First-principles data

[G0W0+BSE] tetragonal PbIn2F4 (I4/mmm): median optical transition energy E_med = 4.176 eV
[rVV10] Sb3S4 (R-3m): ΔE_f = -0.3 eV per atom
[PBEsol] tetragonal Cu3Ti5 (P4/mmm): ΔE_f = -0.1 eV per atom
[PBEsol] layered CrLiO2 (R-3m), ferromagnetic: ΔE_f = -2.1 eV per atom
[r2SCAN] cubic PtHf3 (Pm-3n): unit cell dimension a = 5.379 Å, density = 15.59 g cm⁻³, mean NN distance = 2.769 Å
[PBEsol] orthorhombic VSc2AsO8 (Amm2), +2.25% biaxial strain parallel to (001), zero out-of-plane strain: threshold energy for strong absorption (10 per micrometer) = 3.673 eV, spectral reflectance at 589 nm = 14.75 %, n(589 nm) = 2.247, k (589 nm) = 0.000, n(193 nm) = 2.030, k (193 nm) = 1.247
[HSE06+D3] monoclinic C6H6S6 (P2_1/c), pressurized to 1.5 GPa: largest C–ligand distance in the first coordination shell = 1.095 Å, volumetric strain = -10.24 %
[PBEsol] cubic Co2Pu (Fd-3m) (remark: doubtful): density = 14.65 g cm⁻³, mean NN distance = 2.579 Å, unit cell dimension a = 6.897 Å, ⟨d⟩ from the Co site to its 6 NNs = 2.438 Å; vs experiment: density 13.35 g/cm³ (Cu2Mg type, X-ray), a = 7.075 Å (Cu2Mg type, X-ray diffraction)
[HISS+SOC] tetragonal Cu4La2P3 (I-4m2): theoretical band-gap energy = 0.0 eV
[PET-OMat-S (machine-learned potential)] tetragonal PtCoSi (P4/nmm), under uniaxial strain of -2.25% in the [001] direction: atomic volume = 13 Å3/atom
[r2SCAN+D3(BJ)] orthorhombic HgO (remark: without LO-TO splitting): top zone-centre optical mode = 580 cm-1
[LDA] rhombohedral Ge3Bi2Se6 (R3m): density of states N(E) averaged over approximately E_F ± 0.4 eV = 0.201 states/eV per atom